Calculated properties

r²SCAN run on Li6O2ClBr (P4/mmm, #123) (remark: doubtful) finished: harmonic mean of the directional hole effective masses = 1.184 mₑ
GGA-PBEsol run on Al2GaIn3Sb6 (Cm, #8), +1.6% (100) biaxial strain finished: E(ε) − E(0) = 4.543 meV/atom, average in-plane stress (tensile positive) = 1.408 GPa